[GGA-PBE] Mn2CaSrO5 [Pmmm]: magnetic moment per atom = 0.75 μB/atom
[GGA-PBE] B2 NiMn [Pm-3m], at 1.5 GPa: DOS near EF (about ±0.2 eV) = 0.762 states/eV per atom, ⟨vF⟩ = 3.552 10⁵ m/s, spin polarisation of the electronic states near the Fermi level = -59.86 %, maximum site-projected spin moment = 3.513 μB
[PET-MAD-S 1.6 (machine-learned potential)] 2H-SiC, starting prototype: wurtzite: total energy with respect to the P63mc structure (form 1) = 9.76 meV per atom
[GGA-PBEsol] HfTiO4 [Pmn21]: atomic volume = 18.5 Å³/atom
[GGA-PBEsol] VZrO4 [Pmc21], spin-polarized, FM: E_form = -2.80 eV atom⁻¹
[mBJ] ordered Ga0.5Al0.5As0.5Sb0.5 [P3m1], (0001)-plane biaxial strain: -2%: calculated energy gap = 0.95 eV
[rev-vdW-DF2] ordered HgS0.5Se0.5 [P3m1], +0.5% uniaxial strain parallel to [0001]: strain-induced change in total energy = 0.114 meV per atom, σ_uniaxial (tensile > 0) = 0.262 GPa
[DFT-LDA] zinc-blende Si0.5Ge0.5: atomic volume = 21.1 Å³/atom
[GGA-PBE] Al2PAs [R3m]: atomic volume = 22.2 Å³/atom
[PET-OMat-S (machine-learned potential)] MoNb2O6 [P42/mnm], -1.5% uniaxial strain parallel to [001] (remark: doubtful: it relaxed to a cell whose proportions differ from the given one's by over 8%): atomic volume = 12.4 Å³/atom
[LDA (VWN)] alpha-GaN: calculated Eg (direct) = 1.942 eV [experiment: band gap 3.39 eV (bulk)]
[GGA-PBE] NbHf2LuO8 [Cmm2] (remark: doubtful): me* = 1.14 m_0
[GGA-PBEsol] Rb2SiF6 [Fm-3m], +0.5% uniaxial strain parallel to [111]: total (electronic + ionic) dielectric constant = 5.5
[GGA-PBEsol] CuAl [P4/mmm], (110)-plane biaxial strain: -2% (remark: without LO-TO splitting): maximum zone-center phonon frequency (no LO-TO splitting) = 296 1/cm
[r²SCAN] LaAsO4 [I41/amd]: atomic volume = 15.0 Å³/atom
[DFT-LDA] ordered In0.5AlGa0.5S3 [R3], (11-20)-plane biaxial strain: +2.4%: me* = 0.14 m_0